hexagonal RbMgF3 (space group P63/mmc), Al on Mg's site, site 4f at 1/3 2/3 0.65, in the growth that favours it most by r2SCAN with HSE06 band edges (remark: further charges may be stable) → formation energy with Fermi level at valence band top (charge +1) -6.06 eV, formation energy with Fermi level at valence band top (charge -1) 11.78 eV
SrLaGa3O7 (space group Cmm2), Y on Sr's site, in the growth that favours it most by r2SCAN with HSE06 band edges → formation energy with Fermi level at valence band top (charge +1) -2.94 eV, formation energy with Fermi level at valence band top (charge -1) 6.33 eV
Bi2Se2S (space group R3m), Pb on the Bi site (Pb_Bi), site 3a at 0 0 0.2, in the growth that favours it most by r2SCAN+rVV10 with HSE06 band edges → formation energy with Fermi level at valence band top (charge 0) 0.72 eV, formation energy with Fermi level at valence band top (charge -1) 0.72 eV
CaMgGe (space group Pnma), antisite Mg on the Ca sublattice (Mg_Ca), in the growth that favours it most by r2SCAN with HSE06 band edges → formation energy with Fermi level at valence band top (charge 0) 0.31 eV
Sb2S3 (space group C2/m), N on S's site, site 4i at 0.15 0 0.17, in the growth that favours it most by r2SCAN+rVV10 with HSE06 band edges (remark: further charges may be stable) → formation energy with Fermi level at valence band top (charge +1) 2.73 eV, formation energy with Fermi level at valence band top (charge -1) 3.02 eV
SrMgGe (space group Pnma), La on Sr's site, in the growth that favours it most by r2SCAN with HSE06 band edges (remark: further charges may be stable) → formation energy with Fermi level at valence band top (charge +1) -0.09 eV, formation energy with Fermi level at valence band top (charge 0) 0.30 eV
scheelite-type CaSeO4, Li interstitial (Li_i), in equilibrium with the phases into which the crystal would decompose by r2SCAN with HSE06 band edges (remark: further charges may be stable) → formation energy with Fermi level at valence band top (charge +1) -1.97 eV, formation energy with Fermi level at valence band top (charge 0) 2.32 eV
Cs(NH3)NH2 (space group Pnma), O on the N site (O_N), site 4c at 0.49 0.25 0.74, in equilibrium with the phases into which the crystal would decompose by r2SCAN with HSE06 band edges → formation energy with Fermi level at valence band top (charge +1) -1.99 eV, formation energy with Fermi level at valence band top (charge -1) 4.42 eV
AgCu3O2 (space group R-3m), Ag vacancy (V_Ag), in the growth that favours it most by r2SCAN with HSE06 band edges → formation energy with Fermi level at valence band top (charge 0) 1.36 eV, formation energy with Fermi level at valence band top (charge -1) 1.48 eV
BaZnP2O7 (space group P-1), interstitial O, in the growth that favours it most by r2SCAN with HSE06 band edges (remark: further charges may be stable) → formation energy with Fermi level at valence band top (charge +1) 2.10 eV, formation energy with Fermi level at valence band top (charge 0) 3.35 eV, formation energy with Fermi level at valence band top (charge -1) 6.34 eV, formation energy with Fermi level at valence band top (charge -2) 9.11 eV
Sr3O(CO4) (space group I4/mcm), F on the O site (F_O), site 4c at 0 0 0, in the growth that favours it most by r2SCAN with HSE06 band edges (remark: further charges may be stable) → formation energy with Fermi level at valence band top (charge +1) -2.26 eV
InGa3N4 (space group P-43m), O on the N site (O_N), in equilibrium with the phases into which the crystal would decompose by r2SCAN with HSE06 band edges → formation energy with Fermi level at valence band top (charge +1) -1.30 eV, formation energy with Fermi level at valence band top (charge 0) 0.83 eV
BiMg2O2(PO4) (space group Pnma), Sn on the Bi site (Sn_Bi), in the growth that favours it most by r2SCAN with HSE06 band edges → formation energy with Fermi level at valence band top (charge +1) 0.00 eV, formation energy with Fermi level at valence band top (charge 0) 1.68 eV, formation energy with Fermi level at valence band top (charge -1) 4.17 eV
Bi7Nb3O18 (space group P1), F on the O site (F_O), site 1a at 0.31 0.47 0.93, in the growth that favours it most by r2SCAN with HSE06 band edges (remark: further charges may be stable) → formation energy with Fermi level at valence band top (charge +1) -1.95 eV
In7AlP8 (space group F-43m), C on the P site (C_P), site 16e at 0.88 0.88 0.88, in the growth that favours it most by r2SCAN+rVV10 with HSE06 band edges → formation energy with Fermi level at valence band top (charge 0) 2.97 eV, formation energy with Fermi level at valence band top (charge -1) 3.03 eV
Y3CuO6 (space group P-1), O vacancy (V_O), site 2i at 0.48 0.74 0.98, in equilibrium with the phases into which the crystal would decompose by r2SCAN with HSE06 band edges (remark: further charges may be stable) → formation energy with Fermi level at valence band top (charge +2) -1.05 eV
Lu4Zr3O12 (space group P1), Zr self-interstitial (Zr_i), in the growth that favours it most by r2SCAN with HSE06 band edges → formation energy with Fermi level at valence band top (charge +4) -11.59 eV, formation energy with Fermi level at valence band top (charge +3) -7.97 eV, formation energy with Fermi level at valence band top (charge +2) -4.13 eV, formation energy with Fermi level at valence band top (charge +1) 0.10 eV, formation energy with Fermi level at valence band top (charge 0) 4.66 eV, formation energy with Fermi level at valence band top (charge -1) 9.51 eV
Ba2Cu2Cd2S5 (space group C2/m), antisite Cd on the Ba sublattice (Cd_Ba), in the growth that favours it most by r2SCAN with HSE06 band edges → formation energy with Fermi level at valence band top (charge +2) 1.84 eV, formation energy with Fermi level at valence band top (charge +1) 0.98 eV, formation energy with Fermi level at valence band top (charge 0) 1.17 eV, formation energy with Fermi level at valence band top (charge -1) 2.80 eV, formation energy with Fermi level at valence band top (charge -2) 4.63 eV
Cu2HfTe3 (space group C2/m), F on the Te site (F_Te), site 4i at 0.42 0 0.64, in the growth that favours it most by r2SCAN with HSE06 band edges → formation energy with Fermi level at valence band top (charge +1) 1.42 eV, formation energy with Fermi level at valence band top (charge 0) 1.90 eV
CsSm(CO3)2 (space group C2/c), antisite Sm on the Cs sublattice (Sm_Cs), in the growth that favours it most by r2SCAN with HSE06 band edges (remark: further charges may be stable) → formation energy with Fermi level at valence band top (charge +2) -4.06 eV, formation energy with Fermi level at valence band top (charge +1) 0.52 eV, formation energy with Fermi level at valence band top (charge 0) 3.38 eV
hexagonal CrSi2, In on the Si site (In_Si), in the growth that favours it most by r2SCAN with HSE06 band edges (remark: further charges may be stable) → formation energy with Fermi level at valence band top (charge -1) 3.06 eV
KNa2O(OH) (space group I4mm), N on the O site (N_O), site 2a at 0 0 0.36, in the growth that favours it most by r2SCAN with HSE06 band edges → formation energy with Fermi level at valence band top (charge +1) 2.55 eV, formation energy with Fermi level at valence band top (charge 0) 2.38 eV, formation energy with Fermi level at valence band top (charge -1) 4.18 eV
Rb2NaAl6F21 (space group C2), Nd on the Na site (Nd_Na), in the growth that favours it most by r2SCAN with HSE06 band edges (remark: further charges may be stable; By its imaginary polar vibration the perfect crystal would distort at 0 K, and these numbers are for the undistorted form) → formation energy with Fermi level at valence band top (charge +2) -12.18 eV, formation energy with Fermi level at valence band top (charge +1) -4.38 eV, formation energy with Fermi level at valence band top (charge 0) 5.12 eV
BiAl2Se4 (space group P4/nnc), Cl on the Se site (Cl_Se), in the growth that favours it most by r2SCAN+rVV10 with HSE06 band edges → formation energy with Fermi level at valence band top (charge +1) -0.80 eV, formation energy with Fermi level at valence band top (charge 0) 1.29 eV, formation energy with Fermi level at valence band top (charge -1) 3.55 eV